Computed values

compound  case  method  rise of the S (at 7.01 fs) [Å]  rise of the S (at 14.68 fs) [Å]  rise of the S (at 23.01 fs) [Å]  rise of the S (at 32.09 fs) [Å]  rise of the S (at 43.26 fs) [Å]  rise of the S (at 56.77 fs) [Å]
bare zinc-blende ZnS(110)  recoil ejection of S from the surface, 10.14 eV primary knock-on atom S, 2.05 Å deeper than the outermost atom, 4 S–Zn bonds to the slab, directed along the normal toward vacuum, 1.22 nm² cell, 0 K, one simulation  r2SCAN molecular dynamics  0.54  1.07  1.57  2.04  2.53  3.04